| compound | space group | system | functional | result | measured |
|---|---|---|---|---|---|
| ThHfSi2O8 | I-4m2, tetragonal | - | r2SCAN | volume per atom 12.1 A^3/atom | - |
| Gd2YHO3ClF | P-3m1, trigonal | - | r²SCAN+rVV10 | enthalpy of formation -3.33 eV/atom | - |
| Y2Pd6B | R-3m, rhombohedral | - | r2SCAN | net spin moment 0.00 μB/atom | - |
| Li10Lu10O19 | C2, monoclinic | - | r2SCAN | volume per atom 12.3 A^3/atom | - |
| PbF3 | Cmme, orthorhombic | - | r²SCAN+rVV10 | enthalpy of formation -2.35 eV/atom | - |
| In4GeTe3S | Pa-3, cubic | - | r²SCAN+rVV10 | net spin moment 0.00 μB/atom | - |
| InP2O2N3 | Cm | - | r2SCAN | enthalpy of formation -1.18 eV/atom | - |
| PdIn14Ge6S28 | P1 | - | r²SCANh | crystallographic density D_x 4.42 g/cm^3; E_compound − E_competing phases 99 meV per atom | - |
| AgCd3Pd(PO4)3(001) | C2/c, monoclinic | - | r²SCAN+rVV10 | γ_surf 0.86 J/m² | - |
| Be8Ge7AsP16 | P-4, tetragonal | - | r²SCANh | volume per atom 17.4 A^3/atom | - |
| dimolybdenum nitride (Mo2N) | Cmcm, orthorhombic | - | r2SCAN | crystallographic density D_x 9.50 g/cm^3; cohesive energy 5.70 eV/atom; electronic DOS g(E_F) 0.584 per eV per atom | Mo2N (phase not stated): density = 9.46 g/cm³ |
| ScZr2TaSnC3 | P63mc | (0001) surface | r2SCAN | γ_surf 1.77 J/m² | - |
| Y5Ge4Se14 | C2/m, monoclinic | - | r²SCAN+rVV10 | volume per atom 27.6 A^3/atom | - |
| La2Gd2Si2O7S3 | I41/amd | - | r2SCAN | G 54 GPa; Young's modulus 140 GPa | - |
| GeN | P3m1 | - | r2SCAN | volume per atom 14.6 A^3/atom | - |
| LaCu4Ga | Cmmm, orthorhombic | - | r2SCAN | volume per atom 16.1 A^3/atom | - |
| LuYO2(O2) | Cm, monoclinic | - | r2SCAN | net spin moment 0.00 μB/atom | - |
| Mg3In2AlP3Se3 | Pmn21, orthorhombic | - | r²SCAN+rVV10 | net spin moment 0.00 μB/atom | - |
| AgAuSc2O4(110) | Pbcm, orthorhombic | - | r²SCAN+rVV10 | γ_surf 1.25 J/m² | - |
| Ca8Cd7As6Se6 | Pm, monoclinic | - | r²SCAN+rVV10 | crystallographic density D_x 4.97 g/cm^3; E_compound − E_competing phases 31 meV per atom; cohesive energy 3.59 eV/atom | - |
| ThMgAl44Si14 | P4 | - | r2SCAN | volume per atom 15.9 A^3/atom | - |
| KBaCrO3I | P4/nmm, tetragonal | - | r²SCAN+rVV10 | maximum atomic magnetic moment μ_max 1.89 μB; μ_0M_s 0.00 T; absolute value of the spin polarization at E_F 0.00 %; FM stabilisation energy against the most favourable competing order -11 meV per magnetic atom | - |
| Fe3PtN | Pm-3m | (310) surface | r2SCAN | γ_surf 1.91 J/m² | - |
| FeAl(AsO4)2 | C2/m, monoclinic | - | r²SCAN+U | net spin moment 0.00 μB/atom | - |